Computed values

Q: What does DFT (PBEsol) give for Al8P4As3Sb [P3m1] (remark: doubtful: the gap is so narrow that the bands may be inverted)?
A: The average electron effective mass is 0.38 m_e.

Q: What does AM05 give for InNaS2 [No. 156]?
A: The average electron effective mass is 0.20 m_e.

Task: estimate the DFT (PBEsol) result for In2LaO6Y [No. 31].
Answer: average electron effective mass 0.41 m_e

Q: What does GLLB-SC give for CaSn2Te3 [No. 164]?
A: The average electron effective mass is 0.20 m_e.

Task: estimate the DFT (PBEsol) result for AgAlCd2S4 [No. 121].
Answer: average electron effective mass 0.16 m_e

Q: What does r2SCAN meta-GGA give for CdMgTe5Zn3 [No. 160]?
A: The average electron effective mass is 0.12 m_e.

Task: estimate the DFT (PBEsol) result for CdCsLiSe2 [No. 119].
Answer: average electron effective mass 0.18 m_e

Task: estimate the r2SCAN meta-GGA result for As2Ba3N8O6P4 [No. 2].
Answer: average electron effective mass 0.69 m_e

Task: estimate the MS-PBEl result for InS2Sc [No. 166].
Answer: average electron effective mass 0.81 m_e

Task: estimate the HLE17 result for Ge2S2SnTe [No. 156].
Answer: average electron effective mass 0.27 m_e

Task: estimate the r2SCAN meta-GGA result for BaISe [No. 71].
Answer: average electron effective mass 0.85 m_e

Task: estimate the DFT (PBEsol) result for Sr3PbTe4 [Pmmm].
Answer: average electron effective mass 0.16 m_e

Q: What does r2SCAN meta-GGA give for Ti2Pt2PbSi [P-4m2] (remark: doubtful)?
A: The average electron effective mass is 1.10 m_e.

Q: What does r2SCAN meta-GGA give for AsFrNa2O4 [No. 121]?
A: The average electron effective mass is 0.38 m_e.

Task: estimate the SOGGA result for Ba4O10Sn3 [No. 139].
Answer: average electron effective mass 0.31 m_e

Q: What does HSE06+D3(BJ) give for Bi8Te3S9 [Pm]?
A: The average electron effective mass is 0.22 m_e.